MoSi2 on an α-Ga2O3 (0001) substrate
functional: r2SCAN with HSE06 band edges
remark: this method failed its lab check
Ec − EF at the interface: 0.28 eV
EF − Ev at the interface: 4.35 eV